La2Pt3NiAl4 in P-4m2, tetragonal, neutral platinum self-interstitial (Pt_i), supercell size: 30 atoms by HSE → mean density of states in a window of roughly ±0.4 eV centred on EF 0.521 states/eV per atom
ScNbSi in P4/nmm, tetragonal, neutral niobium-on-scandium antisite defect (NbSc), supercell size: 24 atoms by GGA-PBEsol (remark: doubtful: the average over energy may be far from the value at the Fermi level itself, and can even change the other way) → mean density of states in a window of roughly ±0.4 eV centred on EF 0.731 states/eV per atom
ordered BaAg2Ga1.5Al0.5 in C222, orthorhombic, neutral silver vacancy defect (VAg) (site 1 of 3), supercell size: 30 atoms by r2SCAN+SOC → mean density of states in a window of roughly ±0.4 eV centred on EF 0.562 states/eV per atom
V2Cl3Br3 in P-62m, Ti substituting for V, 16.7% Ti by r2SCAN+D3(BJ) → mean density of states in a window of roughly ±0.4 eV centred on EF 0.443 states/eV per atom, spin polarization ratio near the Fermi energy 99.26 %, total spin magnetic moment of the cell 11 μB, largest on-site spin moment 2.115 μB
Ta9ZnPd26 in I4/mmm by r2SCAN+SOC → mean density of states in a window of roughly ±0.4 eV centred on EF 0.372 states/eV per atom
Cu3Au-type HfIr3 by revTPSS (remark: doubtful) → mean density of states in a window of roughly ±0.4 eV centred on EF 0.706 states/eV per atom
Rh3Pt5 in C2, monoclinic, neutral platinum vacancy defect (VPt) (next to 6 Pt and 6 Rh), supercell size: 32 atoms by GGA-PBEsol → mean density of states in a window of roughly ±0.4 eV centred on EF 1.521 states/eV per atom
Ba5Sr4Ca4 in P-1, Y substituting for Sr, 1 in 8 by r2SCAN+SOC → mean density of states in a window of roughly ±0.4 eV centred on EF 1.372 states/eV per atom
CrRh6Pd in P4/mmm, tetragonal by LDA → mean density of states in a window of roughly ±0.4 eV centred on EF 1.244 states/eV per atom, spin polarization ratio near the Fermi energy 10.84 %, largest on-site spin moment 1.322 μB
ordered TiVGe0.5Si0.5 in P4mm, tetragonal by MS1 → mean density of states in a window of roughly ±0.4 eV centred on EF 0.563 states/eV per atom
TaIr in Pmma, orthorhombic, niobium substitutional on tantalum (NbTa) (site 2 of 2), doped with 16.7% niobium by mBEEF → mean density of states in a window of roughly ±0.4 eV centred on EF 0.749 states/eV per atom
V2GaC MAX phase by HSEsol+SOC → mean density of states in a window of roughly ±0.4 eV centred on EF 0.411 states/eV per atom
La2Fe2GeSi in P4mm by HISS+SOC → mean density of states in a window of roughly ±0.4 eV centred on EF 0.621 states/eV per atom
ordered Hf0.5Zr0.5Se1.5Te0.5 in P-3m1, trigonal, neutral zirconium vacancy defect (VZr), supercell size: 36 atoms by rVV10 → mean density of states in a window of roughly ±0.4 eV centred on EF 0.186 states/eV per atom
orthorhombic dicobalt silicide, gold substitutional on cobalt (AuCo) (site 2 of 2), 1 in every 16 substituted by OFR2 → mean density of states in a window of roughly ±0.4 eV centred on EF 0.730 states/eV per atom, spin polarization ratio near the Fermi energy -19.09 %, total spin magnetic moment of the cell 9.33 μB, largest on-site spin moment 0.941 μB
CoPt2Al4 in C2/m, monoclinic by HISS → mean density of states in a window of roughly ±0.4 eV centred on EF 0.129 states/eV per atom